DFT results

- Cd3Zn3Te4Se2 (Cm): PBEsol+D3(BJ) calculated E_gap 0.3 eV
- MnAu₂Ga (Fm3̄m), Mn_{Au} (q = 0) defect, 32-atom cell, μ_i = μ_i(pure element): r2SCAN+rVV10 formation energy 0.3 eV
- CdCN₂ (R3̄m), Ge_{N} defect, doped with 3.85% germanium: r2SCAN+rVV10 total spin moment per cell 1 μ_B, maximum site-projected spin moment 0.085 μ_B
- SnGe₂ (Imma): LDA (remark: doubtful: it includes the strain energy of another functional's geometry) formation energy per atom 0.1 eV atom⁻¹
- Ti₂Ir₆B (P4/mmm), Fe_{Ir} defect (13-fold site), sublattice concentration 1/24: PBEsol substitution energy E_sub 0.5 eV
- TiAu (P4/mmm), Hf_{Ti} defect, sublattice concentration 1/16: r2SCAN a-axis length 2.917 angstrom, unit cell dimension c 3.964 angstrom, mean dopant–neighbour distance over the 12 closest atoms 2.916 angstrom, per-atom volume change ΔV/V_0 0.882 %
- Cs2PtF6 (P-3m1), (11-20) surface, 12.4 Å film: r2SCAN electron affinity χ 3.9 eV
- Cu2CdSnS3Se (Cm): HSE06 (remark: doubtful) calculated largest spacing between adjacent energy levels near the Fermi level 0.978 eV
- Pu2TaRh9 (P-3m1), (0001) surface, 20.4 Å film: r2SCAN mean density of states in a window of roughly ±0.2 eV centred on E_F 1.827 states/eV per atom
- Sr₃CaHf₄O₁₂ (Pm), Lu_{Hf} defect (site 2 of 2), sublattice concentration 1/8: PBEsol (remark: doubtful: the moment doesn't fit the electron count, so bands are partly filled on this k-mesh) total spin moment per cell 0.738 μ_B, maximum site-projected spin moment 0.098 μ_B
- Ni₃Ge (P6₃/mmc), Va_{Ni} (q = 0) defect, 24 atoms per supercell: HSE06 mean density of states in a window of roughly ±0.4 eV centred on E_F 0.416 states/eV per atom
- NaICl2 (P63/mmc), (10-10) surface, 7.6 Å film: r2SCAN electron affinity χ 4.6 eV
- Co₃Cu (R3̄m), (112̄0) slab, film 7.4 angstroms in thickness: PBEsol calculated E_gap 0.0 eV
- CoRh₂Te₄, film with its surfaces parallel to the (001) planes, slab thickness of about 12 Å, surface indexed in the ordered cell: HSE06 mean density of states in a window of roughly ±0.2 eV centred on E_F 0.400 states/eV per atom, degree of spin polarisation around E_F 12.95 %, maximum site-projected spin moment 1.752 μ_B
- LaPd₄Se₂ (P4₂/mnm), S_{Se} defect, sublattice concentration 1/8: r2SCAN a-axis length 7.814 angstrom, unit cell dimension c 4.160 angstrom, mean dopant–neighbour distance over the 6 closest atoms 2.563 angstrom, per-atom volume change ΔV/V_0 -0.812 %
- Ti₆C₅F (C2/m), O_{C} defect (site 2 of 3), sublattice concentration 1/20: LDA mean density of states in a window of roughly ±0.4 eV centred on E_F 0.344 states/eV per atom